DFT results

Task: estimate the PBE+D3(BJ) result for BiSbTe3 [Cm] (Cm order with 56% unlike pairs).
Answer: density 7.274 g/cm³, mean distance to the nearest neighbour 3.053 Å, lattice constant a 20.24 Å, lattice constant b 4.327 Å, lattice constant c 14.16 Å and β of the conventional cell 128.0 °

Q: What does PBE+U give for tetragonal Eu$_{2}$PdGa$_{10}$ [I4/mmm]?
A: The energy of formation is -0.44 eV per atom.

Q: What does PET-MAD-S 1.6 (machine-learned potential) give for 2H-gallium phosphide (in the AlP lattice)?
A: The bulk modulus is 74 GPa.
As measured, unstrained GaP (zincblende, F-43m) has a bulk modulus of 88.7 GPa.

Q: What does GGA-PBE give for monoclinic ZrMoO$_{5}$ [Pm] ((010) plane strained biaxially by -2%) (remark: doubtful)?
A: The mean electron mass is 0.78 electron masses.